Crystal & Symmetry & Theory & Remark & Result \\
\hline
bcc hafnium metal & - & PBEsol & doubtful: the cell is unstable against strain in DFT & elastic constant C11 79.56 GPa; elastic constant C12 119.2 GPa; elastic constant C44 51.85 GPa \\
dilithium oxide & Pn-3m, #224 & r2SCAN & - & conduction-band effective mass 0.56 m_e \\